First-principles data

bare MgO(100) surface, surface Mg atom (bonded to 4 O, and to F of the adsorbate; 0.1 Å below the adsorbate-free surface's top heavy atom; one of 2 alike) beside the adsorbed product of the step WF6 → WF5* + F*, areal coverage of 0.71 per square nanometer / PBEsol ΔSCF on r2SCAN+rVV10 geometries (remark: its lab check passed, but had no case like this; its calibration, in a metal, may not carry over; the product may have lower forms) / EB(Mg 2p3/2) (adsorbate-free surface E_vac = 0, calibrated to one experimental line): 54.19 eV
monoclinic HfO2(001) hydroxylated to 7.6 bridged OH groups/nm², Mg atom (in C5H5Mg; bonded to 5 C, and to 3 O of the surface) of the adsorbed product of the step O-H* + MgCp2 → O-Mg(C5H5)* + CpH, areal coverage of 0.95 per square nanometer / HSE06 ΔSCF on r2SCAN+rVV10 geometries (remark: its lab check passed, but had no case like this; its calibration, in a metal, may not carry over; the product may have lower forms) / EB(Mg 2p3/2) (adsorbate-free surface E_vac = 0, calibrated to one experimental line): 55.04 eV
α-Al2O3 (0001) (hydroxylated, bridging OH: 15.3 nm⁻²), Mg atom (bonded to 3 C, and to 3 O of the surface) of intact adsorbed MgCp2, areal coverage of 0.73 per square nanometer / HSE06 ΔSCF on r2SCAN+rVV10 geometries (remark: its lab check passed, but had no case like this; partly dissociated, with a bond stretched by over 18%; its calibration, in a metal, may not carry over) / EB(Mg 2p3/2) (adsorbate-free surface E_vac = 0, calibrated to one experimental line): 53.90 eV